First-principles data

Calculations on MoS₂ (6 layers) in stacking configuration AbA→BcB→CaC→AbA→CaC→BcB (atomic planes listed from the bottom, A/B/C for anions and a/b/c for cations) with rev-vdW-DF2 (remark: not checked against measurements; this method probably binds layers somewhat too strongly) yield an interlayer binding energy (per interface) of 22.67 meV/Å².
With rev-vdW-DF2, we obtain for O_i below the Mo/Si-terminated tetragonal MoSi₂(110) surface (subsurface interstitial) (oxygen overlayer of 9.3 atoms/nm² (5 per cell), most loosely bound atom at its most stable interstitial site within a depth of 2.15 Å, others left adsorbed) (remark: metastable, as a structure with a displaced host atom lies lower) a largest displacement of a host atom (in the cell, from all its O atoms together) of 1.45 Å and a strain energy of the host lattice (in the cell, from all its O atoms together) of 3.51 eV.
With DFT (r2SCAN), we obtain for a Zn atom (bonded to 4 O and 1 H; to 4 O without the defect; 1.87 Å from the defect) at an O vacancy with one H 2.1 Å away (charge -1; as H on metal; the missing O was bonded to 1 Ga and 3 Zn; the metals nearest to the vacant site are Ga at 1.5 Å, Zn at 1.7 Å, Zn at 1.8 Å, Zn at 2.0 Å and Zn at 3.3 Å) in amorphous oxide with a metal composition of In:Ga:Zn = 1:1:2 (remark: such values missed their lab check; a learned potential made the glass; it may ionize in a larger cell; metals trap two of the electrons, and in HSE06 such forms are almost never as stable as charge +1) a quadrupole coupling C_Q of ⁶⁷Zn of -11.2 MHz and a field-gradient asymmetry η of 0.63.
Calculations on vacancy-mediated migration of Fe in hexagonal WC [P6̄m2, #187] (on the C sublattice, in a pair with one C vacancy) with DFT (r2SCAN) yield a Bader charge of Fe (in the lowest state) of -0.70 e, a magnetic moment of Fe (in the lowest state) of 0 μB, a relaxation volume (in the lowest state) of 7.8 Å³, a shortest Fe-C distance (in the lowest state) of 2.05 Å and a shortest Fe-W distance (in the lowest state) of 2.18 Å.
With hybrid DFT (HSE06), we obtain for a defect pair of Hf substituting for Zr and Cl substituting for O (HfZr–ClO) in baddeleyite (ZrO₂) (charge 0, spin 1/2, on the O site with 3 Zr at a mean 2.09 Å, about C1 symmetry, nucleus: Hf with 6 O at 2.03 to 2.34 Å and 1 Cl at 2.42 Å, part of the defect, 4.63 Å from the atom with the most spin) a net spin on the atom (in its Voronoi cell) of 0.001 electrons.
With G0W0@ωB97X-D3(BJ)//ωB97X-D3(BJ), we obtain for gaseous SnCl(NMe2)2 (name: chlorobis(dimethylamido)tin) (remark: not checked against measurements) a binding energy of occupied level 7 (counted from the highest, with levels of like energy grouped) of 11.0 eV, a binding energy of occupied level 8 (counted from the highest, with levels of like energy grouped) of 11.2 eV, a binding energy of occupied level 9 (counted from the highest, with levels of like energy grouped) of 11.5 eV, a binding energy of occupied level 10 (counted from the highest, with levels of like energy grouped) of 11.7 eV, a binding energy of occupied level 11 (counted from the highest, with levels of like energy grouped) of 12.0 eV and a binding energy of occupied level 12 (counted from the highest, with levels of like energy grouped) of 13.2 eV.
Calculations on the etch step (*O)3Si(OH) + HF(g) + H2O(g) → (*O)3SiF + H2O(g) + H2O(g) (HF replacing OH, with H2O as the proton's relay) on α-quartz SiO₂ (101̄0) slab, vicinal silanol coverage 7.6 nm⁻² (periodic slab with a lateral area of 1.31 nm²) with r2SCAN+rVV10 yield a zero-point correction to the co-adsorption energy of both molecules before reaction of 0.18 eV and a zero-point correction to the reaction energy (from the separated reactants to the separated products) of 0.00 eV.
Calculations on nitrogen on the oxygen site near the interface of a-HfO₂ on a-InGa₃Zn₂O₈ (at a depth of 1.5 Å in amorphous InGa₃Zn₂O₈ from interface 1, with 2 Ga and 1 Hf nearest neighbors) with hybrid DFT (HSE06) (remark: one site in one model; shallow levels aren't counted; a nearby site is lower; a lower state of another sort isn't counted; includes a wider rearrangement of the stack; a more oxidized form may be more stable; its depth differs with its charge) yield a stable charge with the Fermi level at the VBM of amorphous InGa3Zn2O8 of 5 e and a stable charge with the Fermi level at the CBM of amorphous InGa3Zn2O8 of -1 e.
Calculations on the band of the symmetric C-H stretch of CH3 bonded to N (5 modes per cell) at the reacting site after the step Hf(NMe2)4 → Hf(NMe2)3* + NMe2* on clean Ge(100)-p(2×2) with buckled dimers (lateral cell size 1.3 nm²) with DFT (PBEsol) (remark: another conformer than in r2SCAN+rVV10; the product may have lower forms) yield a mean length of the stretching bonds of 1.111 Å.
With rev-vdW-DF2, we obtain for the elementary step Si₂H₆(ads) + Cl(ads) → SiH₃SiH₂(ads) + HCl(ads) on Si-terminated Mo₃Si(110) at a precoverage of 8.9 Cl nm⁻² (simulation cell of 1.35 nm² in the surface plane) (remark: this method missed its lab check on clean surfaces' barriers; the barrier may be too high, as the path starts above the reactants' lowest state; the surface itself rearranges; the layer rearranges into a higher form than its reference, and a lower one may exist; the clean surface was searched harder than the layer; it binds differently on the clean surface) an energy of the transition state less that on the clean surface, both relative to the gas of 3.82 eV.
With hybrid DFT (HSE06), we obtain for P_In near the Al₂O₃/In-terminated InP(001) interface (8.6 Å into the InP from interface 2, the lower cation-terminated (001) face of InP against Al2O3, at a site bonded to 4 P) (remark: one site in one model; this method missed its lab check) an effective correlation energy U (charge 0) of 0.67 eV.
With LAK on r2SCAN geometries, we obtain for an In atom (bonded to 6 O; 4.00 Å from the defect) at an O vacancy with one H 3.3 Å away (charge -1; as H on metal; the missing O was bonded to 2 Ga and 1 Zn; the metals nearest to the vacant site are Ga at 1.6 Å, In at 2.0 Å, Ga at 2.2 Å, Zn at 3.3 Å and In at 3.7 Å) in amorphous In-Ga-Zn oxide (In:Ga:Zn = 10:1:1) (remark: such values missed their lab check, which had only other elements; a learned potential made the glass; it may ionize in a larger cell; metals trap two of the electrons, and in HSE06 such forms are almost never as stable as charge +1; includes a lasting rearrangement of the glass) a quadrupole coupling C_Q of ¹¹⁵In of -107 MHz.